Simulation summary

Formula & Symmetry & System & Theory & Calculated band gap [eV] \\
\hline
orthorhombic ordered Ba$_{0.5}$Sr$_{0.5}$HfO$_3$ & Cmmm & - & HSE06@PBE & 5.4 \\
CoRh & P4/mmm & at 6 GPa & PBEsol & 0.0 \\
monoclinic AuAg$_9$InGe & Pm & same cell size and shape as AuAg$_9$InSn & r2SCAN & 0.0 \\
rhombohedral Al$_2$CS & R3m & biaxially strained by -3% in the (0001) plane & PBE & 0.7 \\